compound; case; functional; remark; activation energy for molecular desorption from the Arrhenius equation at 250 °C [eV]; log10 of the molecular desorption rate constant in s⁻¹ at 150 °C; log10 of the molecular desorption rate constant in s⁻¹ at 250 °C; log10 of the molecular desorption rate constant in s⁻¹ at 350 °C
a-SiO2 (4.1 OH/nm²); "bis(ethylcyclopentadienyl)ruthenium adsorbed on a full inhibitor layer of benzotriazole (bound by benzotriazole + OH* → C6H4N3* + H2O; 2.1 per nm²), 1.45 nm² supercell"; transition-state theory on ωB97M-V//r²SCAN+rVV10; "not checked against measurements; one patch of a glass that a learned potential made; the slab has a lower form; with estimated vibrations"; 1.08; 5.3; 7.8; 9.5
amorphous Si3N4 with 4.3 NH2 and 4.3 NH per nm²; "tetrakis(dimethylamido)hafnium adsorbed on a full inhibitor layer of dichlorodimethylsilane (bound by SiMe2Cl2 + H* → SiC2H6Cl* + HCl; 2.6 per nm²), less one molecule per cell,, 1.16 nm² cell"; transition-state theory on ωB97M-V//r²SCAN+rVV10; "not checked against measurements; one patch of a glass that a learned potential made; the slab has a lower form; with estimated vibrations"; 0.91; 8.3; 10.4; 11.8